{"formula": "ordered Ge0.5Si0.5O2", "sg": "P21", "xc": "PBE", "remark": "doubtful", "⟨d_NN⟩ [angstrom]": 1.671, "mean Ge–neighbor distance (4 nearest neighbors) [angstrom]": 1.760}